rev-vdW-DF2 run on reaction Ti(N(CH3)2)2* → Ti(CH3NCH2)(N(CH3)2)* + H* on Al-terminated Al3Ti(110) (remark: this method puts whole depositions too far uphill; the program warned about an electronic state) finished: reaction energy with each species adsorbed separately = 0.18 eV